1. amorphous Al2O3 with 7.2 OH per nm², Mo(CO)6 adsorbed on a full inhibitor layer of acetylacetone (enol) (bound by Hacac + OH* → C5H7O2* + H2O; 3.6 per nm²), less one molecule per cell,, 1.11 nm² cell, gas at 10 Pa: transition-state theory on r2SCAN+rVV10 (remark: not checked against measurements; one patch of a glass that a learned potential made; the slab has a lower form; with estimated vibrations) log10 of the equilibrium fractional coverage by the intact molecule, ignoring reactions (250 °C) -8.5
2. amorphous SiO2 surface bearing 4.1 OH groups per nm², AlCl3 adsorbed on a full inhibitor layer of (dimethylamino)trimethylsilane (bound by SiMe3(NMe2) + H* → SiC3H9* + C2H7N; 2.8 per nm²), less one molecule per cell,, 10 Pa gas pressure, 1.45 nm² cell: transition-state theory on HSE06-D3(BJ)//r2SCAN+rVV10 (remark: not checked against measurements; one patch of a glass that a learned potential made; the slab has a lower form; with estimated vibrations) log10 of the equilibrium fractional coverage by the intact molecule, ignoring reactions (250 °C) 0.0
3. bare ruthenium(0001), Hf(NO3)4 adsorbed on a full inhibitor layer of butanethiol (bound by BuSH → C4H9S* + ½ H2; 5.7 per nm²), less one molecule per cell,, 10 Pa gas pressure, 1.57 nm² cell: transition-state theory on rev-vdW-DF2//r2SCAN+rVV10 (remark: not checked against measurements; the adsorbed precursor is ionized, so this holds only at about one per cell; with estimated vibrations) log10 of the equilibrium fractional coverage by the intact molecule, ignoring reactions (250 °C) -5.2
4. amorphous Si3N4 with 4.3 NH2 and 4.3 NH per 100 Å² of surface, RuO4 adsorbed on a full inhibitor layer of CF3COOH (bound by CF3COOH + NH2* → C2O2F3* + NH3; 3.4 per nm²), less one molecule per cell,, 10 Pa gas pressure, 1.16 nm² cell: transition-state theory on rev-vdW-DF2//r2SCAN+rVV10 (remark: not checked against measurements; one patch of a glass that a learned potential made; the slab has a lower form; with estimated vibrations) log10 of the equilibrium fractional coverage by the intact molecule, ignoring reactions (250 °C) -7.8
5. bare W(110), MoO2Cl2 adsorbed on a full inhibitor layer of pyridine (bound by pyridine → C5H4N* + ½ H2; 4.7 per nm²), 1.48 nm² cell, gas at 10 Pa: transition-state theory on optB88-vdW//r2SCAN+rVV10 (remark: not checked against measurements; it binds more strongly between the inhibitors; the adsorbed precursor is ionized, so this holds only at about one per cell; with estimated vibrations) log10 of the equilibrium fractional coverage by the intact molecule, ignoring reactions (400 °C) -5.6
6. H/O/TiN(111) with a full O layer on the next-layer N sites and an H:O ratio of 1:3, H sitting on O, acetylacetone (enol) adsorbed, 10 Pa gas pressure, 0.93 nm² cell: transition-state theory on r2SCAN+rVV10 (remark: not checked against measurements) log10 of the equilibrium fractional coverage by the intact molecule, ignoring reactions (250 °C) -4.4
7. bare copper(111), RuO4 adsorbed on a full inhibitor layer of acetylacetone (enol) (bound by Hacac → C5H7O2* + ½ H2; 2.7 per nm²), 10 Pa gas pressure, 1.48 nm² cell: transition-state theory on optB88-vdW//r2SCAN+rVV10 (remark: not checked against measurements; the inhibitors move aside, over an unknown barrier; with estimated vibrations) log10 of the equilibrium fractional coverage by the intact molecule, ignoring reactions (250 °C) 0.0
8. amorphous HfO2 surface bearing 6.7 OH groups per nm², (benzene)(1,3-cyclohexadiene)ruthenium adsorbed, 10 Pa gas pressure, 1.19 nm² cell: transition-state theory on HSE06-D3(BJ)//r2SCAN+rVV10 (remark: not checked against measurements; one patch of a glass that a learned potential made) log10 of the equilibrium fractional coverage by the intact molecule, ignoring reactions (250 °C) -0.3